DD-RSH-CAM run on ordered AlSb₀.₅As₀.₅ (P4̄m2), Al-site Ti (Ti_{Al}), alloy with ordered site occupancies finished: d_NN(Ti–As) at q = +1 = 2.49 Å, magnitude of the Ti displacement from its lattice site for defect charge +1 = 0.14 Å, d_NN(Ti–As) at q = 0 = 2.55 Å, magnitude of the Ti displacement from its lattice site for defect charge 0 = 0.21 Å, d_NN(Ti–As) at q = -1 = 2.61 Å, magnitude of the Ti displacement from its lattice site for defect charge -1 = 0.14 Å